DFT results

Crystal; Space group; Functional; ΔEf [eV atom⁻¹]
TlBiPo2; R-3m; r²SCAN+rVV10; -0.22